Computed values

Crystal & Symmetry & measured & Theory & Result \\
\hline
MoO$_3$ & #1 & MoO3 (orthorhombic, Pnma): density 4.69 g/cm³; MoO3 (rhombic, Pnma): cohesive energy 5.5367 eV per atom (0 K) & r²SCAN+rVV10 & volumetric mass density 4.67 g/cc; E$_{compound}$ − E$_{competing}$ phases 38 meV atom⁻¹; crystal binding energy relative to isolated atoms 5.69 eV atom⁻¹ \\
Ba$_2$HfS$_4$ & #139 & - & r²SCAN+D3 & volumetric mass density 5.06 g/cc; E$_{compound}$ − E$_{competing}$ phases -10 meV atom⁻¹ \\
CaCoSi & P4/nmm & - & r2SCAN & volumetric mass density 3.68 g/cc; E$_{compound}$ − E$_{competing}$ phases 10 meV atom⁻¹; crystal binding energy relative to isolated atoms 4.30 eV atom⁻¹; electronic density of states at the Fermi level N(E$_F$) 0.46 per eV per atom \\
C15 ZrMo$_2$ & #227 & density 8605 kg/m³, or 8.605 g/cm³ (C15 Laves, polycrystal, X-ray density) & PBE & volumetric mass density 8.52 g/cc; E$_{compound}$ − E$_{competing}$ phases -124 meV atom⁻¹; crystal binding energy relative to isolated atoms 6.41 eV atom⁻¹; electronic density of states at the Fermi level N(E$_F$) 0.54 per eV per atom \\
Li$_2$CrHO$_2$ & #164 & - & r2SCAN & volumetric mass density 3.20 g/cc; crystal binding energy relative to isolated atoms 4.21 eV atom⁻¹ \\
BaYCuTe$_3$ & #63 & - & r2SCAN & volumetric mass density 5.90 g/cc; E$_{compound}$ − E$_{competing}$ phases -29 meV atom⁻¹; crystal binding energy relative to isolated atoms 4.29 eV atom⁻¹ \\
Cs$_2$Ga$_2$U$_3$O$_{13}$ & #166 & - & r²SCAN+U & volumetric mass density 6.15 g/cc \\
KMgBr$_3$ & #62 & - & PBE & volumetric mass density 3.35 g/cc; crystal binding energy relative to isolated atoms 2.91 eV atom⁻¹ \\
KLiSe & P4/nmm & - & r2SCAN & volumetric mass density 2.84 g/cc; E$_{compound}$ − E$_{competing}$ phases -48 meV atom⁻¹; crystal binding energy relative to isolated atoms 3.06 eV atom⁻¹ \\
Sr$_2$Cd & #139 & - & r2SCAN & volumetric mass density 3.94 g/cc; E$_{compound}$ − E$_{competing}$ phases -14 meV atom⁻¹; crystal binding energy relative to isolated atoms 1.79 eV atom⁻¹; electronic density of states at the Fermi level N(E$_F$) 0.82 per eV per atom \\
Gd$_2$CH$_2$ & #164 & - & r2SCAN & volumetric mass density 7.49 g/cc; E$_{compound}$ − E$_{competing}$ phases 17 meV atom⁻¹; crystal binding energy relative to isolated atoms 4.64 eV atom⁻¹; electronic density of states at the Fermi level N(E$_F$) 0.05 per eV per atom \\
Bi2O2Se & I4/mmm & - & r2SCAN & volumetric mass density 9.42 g/cc; E$_{compound}$ − E$_{competing}$ phases -49 meV atom⁻¹; crystal binding energy relative to isolated atoms 3.58 eV atom⁻¹ \\
Gd$_2$Cu$_5$Ga$_{12}$ & #139 & - & r²SCAN+rVV10 & volumetric mass density 7.70 g/cc; E$_{compound}$ − E$_{competing}$ phases 10 meV atom⁻¹; crystal binding energy relative to isolated atoms 3.78 eV atom⁻¹; electronic density of states at the Fermi level N(E$_F$) 0.26 per eV per atom \\
Li$_2$Cr$_2$O$_7$ & #162 & - & r2SCAN & volumetric mass density 2.55 g/cc; crystal binding energy relative to isolated atoms 4.70 eV atom⁻¹ \\
ZnVO3 & I4mm & - & r2SCAN & volumetric mass density 3.92 g/cc; crystal binding energy relative to isolated atoms 5.11 eV atom⁻¹ \\
Cs$_3$BaF$_5$ & #10 & - & r2SCAN & volumetric mass density 4.43 g/cc; crystal binding energy relative to isolated atoms 4.16 eV atom⁻¹ \\
Ba$_3$CdTa$_2$O$_9$ & #164 & - & r2SCAN & volumetric mass density 7.84 g/cc; E$_{compound}$ − E$_{competing}$ phases -49 meV atom⁻¹; crystal binding energy relative to isolated atoms 6.31 eV atom⁻¹ \\
hexagonal SrNiO3 & P63/mmc & - & r²SCAN+U & volumetric mass density 5.44 g/cc \\
Cs$_2$Be$_3$TeS$_3$ & #9 & - & r²SCAN+rVV10 & volumetric mass density 4.02 g/cc; E$_{compound}$ − E$_{competing}$ phases 87 meV atom⁻¹; crystal binding energy relative to isolated atoms 3.93 eV atom⁻¹ \\
SnO(OH)2 & P1 & - & r²SCAN+rVV10 & volumetric mass density 4.47 g/cc; E$_{compound}$ − E$_{competing}$ phases 90 meV atom⁻¹; crystal binding energy relative to isolated atoms 4.17 eV atom⁻¹ \\
Ag$_2$NiCoO$_4$ & #10 & - & r2SCAN & volumetric mass density 7.43 g/cc; E$_{compound}$ − E$_{competing}$ phases -3 meV atom⁻¹; crystal binding energy relative to isolated atoms 4.21 eV atom⁻¹; electronic density of states at the Fermi level N(E$_F$) 0.22 per eV per atom \\
AcS & Fm-3m & - & r2SCAN & volumetric mass density 7.59 g/cc; crystal binding energy relative to isolated atoms 5.54 eV atom⁻¹; electronic density of states at the Fermi level N(E$_F$) 0.535 per eV per atom \\
double perovskite Ca$_3$WO$_6$ & - & - & r2SCAN & volumetric mass density 5.18 g/cc; E$_{compound}$ − E$_{competing}$ phases 8 meV atom⁻¹; crystal binding energy relative to isolated atoms 6.19 eV atom⁻¹ \\
K$_2$Ni$_2$F$_9$ & #1 & - & r²SCAN+U & volumetric mass density 3.36 g/cc; E$_{compound}$ − E$_{competing}$ phases 110 meV atom⁻¹ \\